Q: What does WC give for a neutral aluminum-on-gallium antisite in trigonal ordered Ga₀.₁₂₅Al₀.₈₇₅P (P3m1, #156) (64-atom supercell, elemental reference states) (remark: doubtful: it includes the strain energy of another functional's geometry)?
A: The formation energy is -0.46 eV.

Task: estimate the PBEsol result for a neutral germanium vacancy in tetragonal Sc₂MgGe₂ (P4/mbm, #127) (30-atom supercell, elemental reference states).
Answer: formation energy 2.29 eV

Q: What does optB88-vdW give for a neutral tantalum-on-iridium antisite in cubic Cu₄IrTa (F4̄3m, #216) (24-atom supercell, elemental reference states) (remark: doubtful: it includes the strain energy of another functional's geometry)?
A: The formation energy is 1.81 eV.

Task: estimate the r²SCAN result for a neutral lanthanum interstitial in tetragonal SnPt₃La (P4mm, #99) (30-atom supercell, elemental reference states).
Answer: formation energy -0.82 eV

Q: What does PET-OMAD-S (machine-learned potential) give for neutral potassium in an interstitial position in orthorhombic ditantalum pentoxide (Ta₂O₅) (Cmmm, #65) (28-atom supercell, elemental reference states)?
A: The formation energy is -1.84 eV.

Q: What does LDA give for neutral oxygen in an interstitial position in rhombohedral WTa₃C₃ (R3m, #160) (28-atom supercell, elemental reference states) (remark: doubtful: it includes the strain energy of another functional's geometry)?
A: The formation energy is -3.96 eV.

Q: What does r²SCAN give for a neutral titanium vacancy (site 2 of 5) in orthorhombic Mo₃Ti₅N₄ (Pmm2, #25) (24-atom supercell, elemental reference states)?
A: The formation energy is 3.44 eV.

Q: What does BLYP give for a neutral oxygen vacancy (site 1 of 3) in alpha-ZrBaP₂O₈ (C2/m, #12) (36-atom supercell, elemental reference states) (remark: doubtful: it includes the strain energy of another functional's geometry)?
A: The formation energy is 4.40 eV.

Q: What does r2SCAN+SOC give for a neutral S-on-Te antisite (next to 1 Cd and 3 Zn) in CdZn3STe3 (Pmm2) (32-atom cell, from the pure elements) (remark: doubtful: it includes the strain energy of another functional's geometry)?
A: The formation energy is -0.63 eV.

Task: estimate the PET-OMAD-S (machine-learned potential) result for a neutral platinum-on-ruthenium antisite (6-fold site) in triclinic Pt₂Ru₃La₈ (P1̄, #2) (26-atom supercell, elemental reference states).
Answer: formation energy -1.64 eV

Q: What does PBEsol give for a neutral tellurium vacancy in hexagonal LaBaTe₂ (P6₃/mmc, #194) (32-atom supercell, elemental reference states)?
A: The formation energy is 4.12 eV.

Task: estimate the MS1 result for a neutral Al vacancy in GaAlSSe2 (Cc) (30-atom cell, from the pure elements) (remark: doubtful: it includes the strain energy of another functional's geometry).
Answer: formation energy 4.75 eV

Task: estimate the HSE06 result for a neutral silver-on-palladium antisite in hexagonal Ag₄PdSr (P6̄m2, #187) (36-atom supercell, elemental reference states) (remark: doubtful: it includes the strain energy of another functional's geometry).
Answer: formation energy 0.81 eV

Q: What does PBEsol give for a neutral phosphorus vacancy (site 1 of 4) in monoclinic GaIn₂BP₄ (Pm, #6) (32-atom supercell, elemental reference states) (remark: doubtful: this method may have relaxed the cell to another structure than the given one)?
A: The formation energy is 0.42 eV.

Task: estimate the r²SCAN result for a neutral indium vacancy (site 3 of 5) in monoclinic GaIn₅P₂Sb₄ (Cm, #8) (24-atom supercell, elemental reference states).
Answer: formation energy 2.88 eV

Q: What does r2SCAN+rVV10 give for a neutral iron vacancy (site 4 of 4) in rhombohedral Fe₈TiSc₃ (R3m, #160) (36-atom supercell, elemental reference states) (remark: doubtful: it includes the strain energy of another functional's geometry)?
A: The formation energy is 2.87 eV.